Simulation summary

G0W0@ωB97X-D3(BJ)//ωB97X-D3(BJ) run on gaseous Rh(CO)(PF3), name: carbonyl(trifluorophosphine)rhodium (remark: not checked against measurements) finished: binding energy of occupied level 13 counted down from the HOMO, degenerate levels counted once = 16.0 eV, binding energy of occupied level 14 counted down from the HOMO, degenerate levels counted once = 17.2 eV, binding energy of occupied level 15 counted down from the HOMO, degenerate levels counted once = 18.4 eV, binding energy of occupied level 16 counted down from the HOMO, degenerate levels counted once = 19.0 eV, binding energy of occupied level 17 counted down from the HOMO, degenerate levels counted once = 19.1 eV, binding energy of occupied level 18 counted down from the HOMO, degenerate levels counted once = 22.3 eV